epsilon-tellurium tetraiodide by PBEsol+D3(BJ) (remark: doubtful) → hole effective mass mh* harmonically averaged over directions 1.889 m_0
ordered Mg0.5Zn0.5Se (R3m), +1.6% (10-10) biaxial strain by LDA → hole effective mass mh* harmonically averaged over directions 0.325 m_0
ordered Mg0.125Cd0.75Zn0.125S (P-42m), at 1 gigapascals by PBEsol → hole effective mass mh* harmonically averaged over directions 0.357 m_0
Sn2GeS6 (P-3m1) by r2SCAN+rVV10 → hole effective mass mh* harmonically averaged over directions 1.304 m_0
Ga2AlP3 (Cm) by PBEsol+D3(BJ) → hole effective mass mh* harmonically averaged over directions 0.304 m_0
NaSc2SbO6 (R3), using the NaSc2BiO6 cell parameters by HLE17 (remark: doubtful) → hole effective mass mh* harmonically averaged over directions 6.794 m_0
Ta2NbPO10 (Cm) by SCAN (remark: doubtful) → hole effective mass mh* harmonically averaged over directions 1.708 m_0
BaZnO2 (barium zincate) (P3_121), +1% uniaxial deformation along [0001] by WC → hole effective mass mh* harmonically averaged over directions 2.249 m_0
C10H11NTe (P-1), at 1 GPa by LDA → hole effective mass mh* harmonically averaged over directions 2.411 m_0
cubic strontium stannate (Pm-3m) by PBEsol (remark: doubtful) → hole effective mass mh* harmonically averaged over directions 0.991 m_0
delafossite LaCuO2 (R-3m) by MGGAC (remark: doubtful) → hole effective mass mh* harmonically averaged over directions 3.906 m_0
Sr2CaNP (Imma), using the Sr2CaNAs cell parameters by HSE06 → hole effective mass mh* harmonically averaged over directions 0.359 m_0